First-principles data

[RPBE//rev-vdW-DF2] cleavage of Si3H8* into SiH3SiHSiH3* and H* on the (111) face of Ni/Si-terminated NiSi predosed with 1.3 iPr-amd per square nanometre, 1.54 nm² cell, iPr-amd: N,N'-diisopropylacetamidinate (remark: an adsorbed state may be short-lived; a lower path, on which other bonds change too, may exist): reverse barrier referenced to the products adsorbed separately = 1.26 eV
[transition-state theory with Eckart tunneling on ωB97M-V//ωB97X-D3(BJ)] gas-phase reaction of RuF5 with (CH3)2NNH2 to form Ru(CH3N(CH3)NH)F4 by proton transfer and HF elimination (remark: this method missed its lab check on rates; in ωB97M-V at 300 °C it's limited by collisions, so only an upper bound; needs a change of spin, so may be far slower; overstated, as the saddle lies below the reactants): log10 of the high-pressure-limit rate constant (cm³ molecule⁻¹ s⁻¹) at 100 °C on the quartet surface = -9.5, log10 of the high-pressure-limit rate constant (cm³ molecule⁻¹ s⁻¹) at 200 °C on the quartet surface = -9.4, log10 of the high-pressure-limit rate constant (cm³ molecule⁻¹ s⁻¹) at 300 °C on the quartet surface = -9.4, log10 of the high-pressure-limit rate constant (cm³ molecule⁻¹ s⁻¹) at 400 °C on the quartet surface = -9.4